Formula  Case  Functional  Remark  Result
amorphous GaZnO_x (Ga/Zn = 1/2)  O atom (neighbours Ga at 1.86 Å (which has 4 O), Ga at 1.87 Å (4 O), Zn at 1.96 Å (4 O)), sample 5, generated by quenching, no defect introduced, smeared by 1 eV, energy axis anchored to the peak position measured for ZnO  r²SCAN with half a core hole  such values missed their lab check; a learned potential made the glass  oxygen K-edge photoabsorption onset (defined by σ reaching 0.25 Mb) 532.67 eV; center of gravity of the O K-edge absorption from 528 to 548 eV 539.22 eV; oxygen K-edge absorption peak energy (1st of 2 peaks) 534.2 eV; energy of the 2nd of 2 maxima in the oxygen K-edge X-ray absorption spectrum 538.8 eV
isolated W adatom on Ta(110) with 25% Mg in the top layer  -  PBEsol  the same calculation in r2SCAN+rVV10 missed its lab check on metal adatoms; the adatom is metastable, as it's lower once it enters or rearranges the surface; the added element's arrangement is assumed  adsorption energy referenced to the isolated gas-phase atom (negative if bound) -7.121 eV